Calculated properties

r2SCAN+DMFT at 600 K with no U on the anions, paramagnetic, from the conductivity under 0.5 eV gives ZrTiN2 [P4/mmm, tetragonal] a DMFT plasma frequency from the optical conductivity below 0.5 eV of 7.25 eV.